r2SCAN+rVV10 run on AlN(0001) slab in which three of every four top aluminum atoms carry NH₂ and the fourth carries NH₃, reaction N-H* + MoCl5 → N-MoCl4* + HCl, 1.00 nm² cell (remark: other bonds change too; the polar slab has an unscreened field) finished: length of the new Mo-N bond in the product = 1.74 Å
r2SCAN+rVV10 run on a-Si₃N₄ with 4.3 F/nm² and 4.3 NH/nm², reaction N-H* + MoCl5 → N-MoCl4* + HCl, 1.16 nm² cell (remark: its edge-sharing tetrahedra may be unusually reactive; one patch of a glass that a learned potential made; the slab has a lower form) finished: length of the new Mo-N bond in the product = 1.88 Å